| formula | symmetry | case | theory | remark | result |
|---|---|---|---|---|---|
| AuAg3 | I4/mmm | neutral Ag vacancy (site 2 of 2), 32-atom cell | PBEsol | doubtful | mean density of states in a window of roughly ±0.4 eV centred on E_F 0.267 states/eV per atom |
| Ir₆Rh₆Ti₃Al | Fmm2 | - | r2SCAN | - | mean density of states in a window of roughly ±0.4 eV centred on E_F 0.782 states/eV per atom; ΔE_mix vs. Pmmm Ir₃Rh₃Al₂ and Pmmm Ir₃Rh₃Ti₂ -6.182 meV per atom |
| SrNb₅O₈ | P4/m | neutral B in an interstitial position, 28 atoms per supercell | HSE06 | - | mean density of states in a window of roughly ±0.4 eV centred on E_F 0.124 states/eV per atom |
| La₃Ni₇Cu₂ | C2/m | Co-for-Ni substitution (6-fold site), substituted fraction x = 1/21 | r²SCAN+rVV10 | - | mean density of states in a window of roughly ±0.4 eV centred on E_F 0.673 states/eV per atom |
| Zr₂WTiTe₈ | P1̄ | Ta-for-Zr substitution, substituted fraction x = 1/6 | rVV10 | - | mean density of states in a window of roughly ±0.4 eV centred on E_F 0.545 states/eV per atom |
| Pt₄Cu₅Ge | P1̄ | - | optB88-vdW | - | mean density of states in a window of roughly ±0.4 eV centred on E_F 0.334 states/eV per atom |
| hP12-tungsten diboride | P6₃/mmc | Y-for-W substitution, 25% Y substitution | HISS | - | mean density of states in a window of roughly ±0.4 eV centred on E_F 0.205 states/eV per atom |
| PtNiSb4 | P2/m | neutral Ni vacancy, 24-atom cell | PBEsol | - | mean density of states in a window of roughly ±0.4 eV centred on E_F 0.423 states/eV per atom |
| Mg₅MnPt₆ | Immm | neutral Pt-site vacancy (next to 7 Mg, 1 Mn and 4 Pt), 24 atoms per supercell | rMS-RPBEl | - | mean density of states in a window of roughly ±0.4 eV centred on E_F 0.275 states/eV per atom; spin polarization near the Fermi level -7.74 %; total spin moment per cell 9.002 Bohr magnetons; maximum atom-resolved spin moment 4.064 Bohr magnetons |
| Ti₂InN | P6₃/mmc | Hf-for-In substitution, 25% Hf substitution | HSE06 | - | mean density of states in a window of roughly ±0.4 eV centred on E_F 0.452 states/eV per atom |
| Nb₆RuIn | Pm3̄ | neutral Nb on the Ru site, 32 atoms per supercell | PBEsol | - | mean density of states in a window of roughly ±0.4 eV centred on E_F 0.755 states/eV per atom |
| Fe₈Co₇Ni | I4/mmm | neutral Co-site vacancy (site 4 of 4), 32 atoms per supercell | r2SCAN | - | mean density of states in a window of roughly ±0.4 eV centred on E_F 0.559 states/eV per atom; spin polarization near the Fermi level -52.36 %; total spin moment per cell 73.64 Bohr magnetons; maximum atom-resolved spin moment 3.160 Bohr magnetons |
| Pt₃Ag₃Te₈ | R3̄m | P-for-Te substitution (next to 1 Ag and 3 Pt), substituted fraction x = 1/16 | r²SCAN-L | - | mean density of states in a window of roughly ±0.4 eV centred on E_F 0.512 states/eV per atom |
| SrCu₂O₃ | Pmmn | - | HSE06 | - | mean density of states in a window of roughly ±0.4 eV centred on E_F 0.235 states/eV per atom |
| Sr3Mn2FeO9 | P3m1 | Rb substituting for Sr (site 2 of 3), 1 in 9 | r2SCAN | doubtful | mean density of states in a window of roughly ±0.4 eV centred on E_F 0.221 states/eV per atom |
| diplatinum silicide (Pt₂Si) | P31m | Fe-for-Si substitution (9-fold site), substituted fraction x = 1/9 | SCAN+rVV10 | - | mean density of states in a window of roughly ±0.4 eV centred on E_F 0.274 states/eV per atom; spin polarization near the Fermi level 4.32 %; total spin moment per cell 4.476 Bohr magnetons; maximum atom-resolved spin moment 3.419 Bohr magnetons |
| Be₂Hf | P6/mmm | Ti-for-Hf substitution, substituted fraction x = 1/12 | PBEsol | - | mean density of states in a window of roughly ±0.4 eV centred on E_F 0.588 states/eV per atom |
| TaCuAl₆ | P4/mmm | - | SCAN+rVV10 | - | mean density of states in a window of roughly ±0.4 eV centred on E_F 0.501 states/eV per atom |
| Y₂Pt₃CuGe₄ | P4̄m2 | neutral Cu on the Y site, 30 atoms per supercell | r²SCAN+SOC | - | mean density of states in a window of roughly ±0.4 eV centred on E_F 0.407 states/eV per atom |
| Co2Ga3 | P-3m1 | Hg substituting for Ga (11-fold site), 16.7% Hg | PBEsol | - | mean density of states in a window of roughly ±0.4 eV centred on E_F 0.859 states/eV per atom |
| Ti₂NbPd₈ | P1̄ | Cu-for-Pd substitution (site 1 of 4), substituted fraction x = 1/24 | PBEsol | - | mean density of states in a window of roughly ±0.4 eV centred on E_F 0.592 states/eV per atom |
| ZrPtGa | P-62m | - | LDA | - | mean density of states in a window of roughly ±0.4 eV centred on E_F 0.365 states/eV per atom |
| HfZrIn₂N₄ | Imma | - | HSE06 | - | mean density of states in a window of roughly ±0.4 eV centred on E_F 0.141 states/eV per atom |
| Ca2Ir4ZnGe3 | C222 | - | r2SCAN | - | mean density of states in a window of roughly ±0.4 eV centred on E_F 0.352 states/eV per atom |